{"compound": "low-cristobalite SiO2(101) (NH2 coverage: 4.9 nm⁻²)", "system": "band of the symmetric N-H stretch of NH2 bonded to Si (2 modes per cell) at the reacting site after the step N-H* + HfCl4 → N-HfCl3* + HCl, 1.6 nm² cell", "method": "DFT (PBEsol)", "remark": "one of several forms of this termination; the product may have lower forms", "mean length of the stretching bonds [Å]": 1.025}